First-principles data

Q: What does r²SCAN give for an O atom (bonded to 2 In and 2 Ga; 3.41 Å from the defect) at interstitial H (charge -1; as a hydroxyl; nearest metals Ga at 2.5 Å, In at 2.7 Å, Ga at 3.2 Å, In at 3.2 Å and Ga at 3.5 Å) in amorphous oxide with a metal composition of In:Ga:Zn = 2:2:1 (remark: such values missed their lab check; a learned potential made the glass; it may ionize in a larger cell; metals trap two of the electrons, and in HSE06 such forms are almost never as stable as charge +1; includes a lasting rearrangement of the glass)?
A: The quadrupole coupling C_Q of ¹⁷O is 2.87 MHz and the field-gradient asymmetry η is 0.17.

Q: What does HSE06-D3//r²SCAN+rVV10 give for H2O on Cl-terminated Si0.5Ge0.5(100)-(2×1), with one Cl per dimer atom (non-dissociative adsorption, θ = 0.82 nm⁻²) (remark: not checked against measurements; one random arrangement of the alloy)?
A: The adsorption energy (negative if bound) is -0.45 eV.

Q: What does transition-state theory on ωB97M-V//r²SCAN+rVV10 give for the reaction O-H* + HfCl4 → O-HfCl3* + HCl at a full inhibitor layer of (dimethylamino)trimethylsilane (bound by SiMe3(NMe2) + H* → SiC3H9* + C2H7N; 2.5 per nm²) on a-Si2N2O (NH2: 1.7 nm⁻², OH: 3.4 nm⁻², NH: 3.4 nm⁻²) (1.18 nm² supercell, gas pressure 10 Pa) (remark: not checked against measurements; from a constrained structure, not a true saddle; its edge-sharing tetrahedra may be unusually reactive; one patch of a glass that a learned potential made; the slab has a lower form; with estimated vibrations)?
A: The log10 of the net rate per site in s⁻¹, ignoring competing reactions (150 °C) is -19.8, the log10 of the net rate per site in s⁻¹, ignoring competing reactions (250 °C) is -16.3 and the log10 of the net rate per site in s⁻¹, ignoring competing reactions (350 °C) is -13.9.

Q: What does optB88-vdW//rev-vdW-DF2 give for SiCl3CH2CHCH2* → CH2CHCH2* + SiCl3* over the Si-terminated (011) facet of RhSi (MnP-type structure, b < a < c) (remark: the same calculation in rev-vdW-DF2 missed its lab check)?
A: The activation barrier from the adsorbed reactant is 1.34 eV and the energy of the transition state relative to the gas-phase reactant is 0.11 eV.